SrAl$_2$ZrO$_6$ in P4/mmm was studied in SevenNet-0 (machine-learned potential), where its volume equals 10.4 Å³ per atom.